Ca3Sn in P63/mmc | mBEEF | density of states within about 0.2 eV of the Fermi level: 0.316 states/eV per atom